{"compound": "Ca4 O1 P2", "space_group": "I4/mmm", "method": "r2SCAN+rVV10", "modulus of rigidity (G) [GPa]": 50, "elastic modulus (E) [GPa]": 120}
{"compound": "Bi2 I1 In1 Se4", "space_group": "Cmcm", "method": "r2SCAN+rVV10", "modulus of rigidity (G) [GPa]": 15, "elastic modulus (E) [GPa]": 39}
{"compound": "Na1 Te8 Ti4", "space_group": "R-3m", "method": "r2SCAN+rVV10", "modulus of rigidity (G) [GPa]": 15, "elastic modulus (E) [GPa]": 38}
{"compound": "La4 O19 Os6", "space_group": "I23", "method": "PBEsol", "modulus of rigidity (G) [GPa]": 47, "elastic modulus (E) [GPa]": 128}
{"compound": "Ga1 La1 Se2", "space_group": "R-3m", "method": "r2SCAN+rVV10", "modulus of rigidity (G) [GPa]": 21, "elastic modulus (E) [GPa]": 54}
{"compound": "Mn2 Ni1 O6 Tl2", "space_group": "R-3", "method": "r2SCAN+U", "modulus of rigidity (G) [GPa]": 23, "elastic modulus (E) [GPa]": 55}
{"compound": "Th2Zn17-type Sm₂Fe₁₅Al₂", "method": "r²SCAN", "modulus of rigidity (G) [GPa]": 63, "elastic modulus (E) [GPa]": 161}
{"compound": "Al6 Fe1 Rh5", "space_group": "P-3m1", "method": "r²SCAN", "modulus of rigidity (G) [GPa]": 125, "elastic modulus (E) [GPa]": 312}
{"compound": "C1 In2 Ti4", "space_group": "I4₁/amd", "method": "r²SCAN", "modulus of rigidity (G) [GPa]": 75, "elastic modulus (E) [GPa]": 188}
{"compound": "CsCl-type FeCo", "method": "r²SCAN", "modulus of rigidity (G) [GPa]": 118, "elastic modulus (E) [GPa]": 297}
{"compound": "ordered Rb₀.₅Li₀.₅Cl", "space_group": "Cmcm", "method": "r2SCAN+rVV10", "modulus of rigidity (G) [GPa]": 11, "elastic modulus (E) [GPa]": 27}
{"compound": "V2IrB2", "space_group": "Pnnm", "method": "r²SCAN", "modulus of rigidity (G) [GPa]": 155, "elastic modulus (E) [GPa]": 397}
{"compound": "full-Heusler Fe₂VSi", "method": "r²SCAN", "modulus of rigidity (G) [GPa]": 131, "elastic modulus (E) [GPa]": 325}
{"compound": "ordered Cs₀.₆Li₀.₄Cl", "space_group": "Imm2", "method": "r2SCAN+rVV10", "modulus of rigidity (G) [GPa]": 11, "elastic modulus (E) [GPa]": 29}
{"compound": "Cd3 In2 Se6", "space_group": "R3", "method": "r2SCAN+rVV10", "modulus of rigidity (G) [GPa]": 14, "elastic modulus (E) [GPa]": 37}
{"compound": "La1 Ni1 O4", "space_group": "P-1", "method": "r2SCAN+U", "modulus of rigidity (G) [GPa]": 45, "elastic modulus (E) [GPa]": 119}
{"compound": "Ge1 Pt3 Y1", "space_group": "P4mm", "method": "r²SCAN", "modulus of rigidity (G) [GPa]": 53, "elastic modulus (E) [GPa]": 140}
{"compound": "LiCoMnO4", "space_group": "Imma", "method": "r²SCAN", "modulus of rigidity (G) [GPa]": 81, "elastic modulus (E) [GPa]": 208}
{"compound": "sinhalite (MgAlBO₄)", "method": "r2SCAN+rVV10", "modulus of rigidity (G) [GPa]": 124, "elastic modulus (E) [GPa]": 304}
{"compound": "O4 Ti1 V2", "space_group": "Fd-3m", "method": "r2SCAN+U", "modulus of rigidity (G) [GPa]": 68, "elastic modulus (E) [GPa]": 181}
{"compound": "Al1 K2 Na1 O3", "space_group": "C2/m", "method": "r²SCAN", "modulus of rigidity (G) [GPa]": 26, "elastic modulus (E) [GPa]": 67}
{"compound": "B2 Re1 Ti2", "space_group": "P4/mbm", "method": "r²SCAN", "modulus of rigidity (G) [GPa]": 203, "elastic modulus (E) [GPa]": 484}
{"compound": "Se1 Te2 Zn3", "space_group": "Cc", "method": "r2SCAN+rVV10", "modulus of rigidity (G) [GPa]": 27, "elastic modulus (E) [GPa]": 69}
{"compound": "TaRe", "space_group": "Pm-3m", "method": "r²SCAN", "modulus of rigidity (G) [GPa]": 160, "elastic modulus (E) [GPa]": 407}
{"compound": "CrVO4-type ferric orthophosphate", "method": "r2SCAN+U", "modulus of rigidity (G) [GPa]": 73, "elastic modulus (E) [GPa]": 180}
{"compound": "lead polonide (PbPo)", "space_group": "Fm-3m", "method": "r²SCAN", "modulus of rigidity (G) [GPa]": 24, "elastic modulus (E) [GPa]": 60}
{"compound": "Al2 Ir3 Ti3", "space_group": "R3m", "method": "r²SCAN", "modulus of rigidity (G) [GPa]": 117, "elastic modulus (E) [GPa]": 296}
{"compound": "La1 Na3 O3", "space_group": "Pm-3m", "method": "r²SCAN", "modulus of rigidity (G) [GPa]": 43, "elastic modulus (E) [GPa]": 110}
{"compound": "Hf2 Mn1 Si2", "space_group": "C2/m", "method": "r²SCAN", "modulus of rigidity (G) [GPa]": 96, "elastic modulus (E) [GPa]": 234}
{"compound": "Na2Te4O9", "space_group": "P-1", "method": "r²SCAN", "modulus of rigidity (G) [GPa]": 18, "elastic modulus (E) [GPa]": 44}
{"compound": "olivine MnFeSiO₄", "method": "r2SCAN+U+rVV10", "modulus of rigidity (G) [GPa]": 54, "elastic modulus (E) [GPa]": 143}
{"compound": "ScTiO", "space_group": "P4/nmm", "method": "r²SCAN", "modulus of rigidity (G) [GPa]": 76, "elastic modulus (E) [GPa]": 194}